Calculated properties

r²SCAN predicts that ZnReF6 [R-3] has a magnetization M of 0.00 μ_B/atom. r²SCAN+rVV10 predicts that monoclinic YAuTe2 [Cm, No. 8] has an average volume per atom of 29.0 Å³/atom. r²SCAN gives cubic NdTl3 [Pm-3m, No. 221] an unscreened free-carrier plasma energy ħω_p of 5.99 eV, an energy of the lowest plasmon mode of 10.97 eV, a LSPR quality factor −ε′/ε″ (λ = 633 nm) of 0.79, a solar absorptance of an opaque sample of 27 %, a T_vis of a 10 nm film of 23 % and an average interband contribution to Im(ε) in the 800–2500 nm range of 46. r²SCAN predicts that tetragonal FePt5P [P4/mmm, No. 123] has a N(EF) of 0.27 per eV per atom. r²SCAN+rVV10 predicts that CsVPS5 [P-1] has a valence band effective density of states Nv at room temperature of 1.4e+20 cm⁻³, an energy separation to the next valence band of the same spin of 0.61 eV and an energy separation between the spin-up and spin-down valence-band maxima of 0.88 eV. r²SCAN predicts that tetragonal La2Pd4InGe3 [P-4m2, No. 115] has an ε1 at 633 nm of -2.9 and an ε″(633 nm) of 14. r²SCAN+rVV10 gives C6H10Br2N2 [P21/c] an E_hull of 152 meV atom⁻¹, an E_coh of 4.35 eV/atom and a density ρ of 1.98 g/cm3. r²SCAN shifted to the HSE06 gap predicts that monoclinic Na2LiRuF6 [P21/c, No. 14] has a real part of the refractive index at 589 nm with the electric field 3° off the a axis of 1.53, a b-axis refractive index at 589 nm of 1.54 and a refractive index at 589 nm for light polarized nearly perpendicular to the ab plane of 1.55. r²SCAN gives monoclinic Cs2KNa2ReO6 [C2/m, No. 12] an electron effective mass along a direction 7° from [001] of 0.87 m₀, a mn* at 7° to the bc-plane normal of 2.4 m₀ and an electron effective mass along b of 3.9 m₀. r²SCAN+rVV10 shifted to the HSE06 gap predicts that tetragonal RbNaIn2Br8 [I-4m2, No. 119] has a refractive index in the long-wavelength limit of 1.73, a high-frequency relative permittivity of 2.98, a refractive index at a wavelength of 589 nm of 1.77, a zero-frequency electronic birefringence Δn(0) of 0.074, an optical birefringence at 589 nm of 0.087 and an Abbe value of 23. r²SCAN+rVV10 predicts that Pb4AtBr7 [P3m1] has a mean atoms-in-molecules (AIM) basin volume for Pb of 25.8 Å³, a mean atoms-in-molecules (AIM) basin volume for At of 50.8 Å³ and a mean atoms-in-molecules (AIM) basin volume for Br of 39.5 Å³. r²SCAN gives U3Co3Sb4 [I-43d] a magnetization M of 0.30 μ_B/atom. r²SCAN gives orthorhombic Sr2PtO3 [Immm, No. 71] a K0 of 114 GPa. r²SCAN predicts that monoclinic Nd2CoGe2 [C2/m, No. 12] has an avg. Bader charge (Nd) of 1.33 e, an avg. Bader charge (Co) of -0.31 e and an avg. Bader charge (Ge) of -1.17 e. r²SCAN predicts that CaLa2Cu6 [P6/mmm] has an average volume per atom of 20.3 Å³/atom. r²SCAN gives cubic Ra2SrTeO6 [Fm-3m, No. 225] a mean atoms-in-molecules (AIM) basin volume for Ra of 26.9 Å³, a mean atoms-in-molecules (AIM) basin volume for Sr of 15.2 Å³, a mean atoms-in-molecules (AIM) basin volume for Te of 8.4 Å³ and a mean atoms-in-molecules (AIM) basin volume for O of 14.5 Å³. r²SCAN+U predicts that ZnMo2O4 [P1] has a K0 of 159 GPa. r²SCAN predicts that tetragonal SmRh4B4 [P42/nmc, No. 137] has an ε2^inter(0.5 eV) of 50, an ε2^inter(0.75 eV) of 38, an ε2^inter(1 eV) of 26, an ε2^inter(1.25 eV) of 30, an ε2^inter(1.5 eV) of 28 and an ε2^inter(2 eV) of 19. r²SCAN gives orthorhombic Ca4Au3Ge [Pmm2, No. 25] an ε2^inter(3 eV) of 7.9 and an ε2^inter(5 eV) of 5.5. r²SCAN+rVV10 predicts that monoclinic BiRhCl6 [C2, No. 5] has a hole effective mass along a direction 5° from [101] of 2.2 m₀, a m*h (∥ [10−1]) of 3.1 m₀ and an effective mass of holes in the b direction of 5.4 m₀. r²SCAN gives rhombohedral CaAg2Au4Ga [R-3m, No. 166] an avg. Bader charge (Ca) of 1.43 e, an avg. Bader charge (Ag) of 0.07 e, an avg. Bader charge (Au) of -0.57 e and an avg. Bader charge (Ga) of 0.71 e. r²SCAN predicts that monoclinic La4CuO7 [C2/m, No. 12] has a bandgap pressure coefficient αP of -0.7 meV/GPa, a computed ∂Eg/∂(ln V) of 0.09 eV, a computed V(∂Eg^dir/∂V) of -0.06 eV, a logarithmic volume derivative of the magnetic moment of 0.29 and an inverse volume compressibility of 123 GPa. r²SCAN gives orthorhombic La2SbS5 [Pbam, No. 55] an avg. Bader charge (La) of 1.93 e, an avg. Bader charge (Sb) of 1.46 e and an avg. Bader charge (S) of -1.06 e. r²SCAN gives orthorhombic Pt5In3 [Cmmm, No. 65] a N(EF) of 0.31 per eV per atom. r²SCAN+U gives InCrAsO6 [P42nm] a mean local plus induced spin moment per Cr atom of 2 μB. r²SCAN predicts that orthorhombic CaY2F8 [Fmm2, No. 42] has an average volume per atom of 14.6 Å³/atom. r²SCAN gives trigonal K3Na2TlF9 [P-3m1, No. 164] a N(EF) including spin-orbit coupling of 0.70 per eV per atom. r²SCAN predicts that triclinic AgCu2MgO2(SeO4)2 [P1, No. 1] has an elastic stiffness C44 of 24.2 GPa, an elastic stiffness C55 of 26.9 GPa, an elastic stiffness C66 of 26.3 GPa, an elastic stiffness C14 of -7.0 GPa, an elastic stiffness C15 of 22.9 GPa and an elastic stiffness C16 of 2.0 GPa. r²SCAN gives orthorhombic Y7Fe2Te2 [Imm2, No. 44] an yttrium 4d occupation number per atom of 2.1, a normalized first moment of the occupied Y 4d projected density of states about EF of -1.49 eV, an iron 3d occupation number per atom of 6.7, a normalized first moment of the occupied Fe 3d projected density of states about EF of -2.17 eV, a tellurium 5s occupation number per atom of 1.6 and a normalized first moment of the occupied Te 5s projected density of states about EF of -12.30 eV. r²SCAN gives tetragonal Ca2ScAg2 [P4/mbm, No. 127] a Sc quadrupolar coupling constant CQ (absolute value) of 9.19 MHz, a maximum scandium nuclear quadrupole resonance (NQR) frequency of 1.97 MHz, a principal component of the electric field gradient at the silver site of -3.24 ×10²¹ V/m² and an EFG asymmetry parameter η at the Ag site of 0.91. r²SCAN+rVV10 gives monoclinic CsCdGaBr4 [P21/m, No. 11] a dNN(Cd–Br) of 2.58 angstrom, a dNN(Ga–Br) of 2.79 angstrom and a dNN(Cs–Br) of 3.55 angstrom. r²SCAN predicts that tetragonal Mg2Ir3PtSi4 [P-4m2, No. 115] has an unscreened free-carrier plasma energy ħω_p of 4.16 eV, a smallest principal value of unscreened ħω_p of 2.90 eV, an energy of the lowest plasmon mode of 20.50 eV, a LSPR quality factor −ε′/ε″ (λ = 633 nm) of 0.18, a solar absorptance of an opaque sample of 39 % and a T_vis of a 10 nm film of 23 %.